Calculated properties

bare Si(100) in the p(2×2) buckled-dimer reconstruction, surface Si atom (bonded to 2 Si, and to Cl and Nb of the adsorbate; 0.2 Å above the adsorbate-free surface's top heavy atom) beside reacted NbCl5 (split into Cl2Nb (on Si) and 3 × Cl (on Si)), surface coverage 0.85 nm⁻² | r2SCAN on r2SCAN+rVV10 geometries (remark: other products may be lower) | Bader charge of Si (ground state) 0.58 e | Bader charge of Si (with the core hole, counting its charge) -0.41 e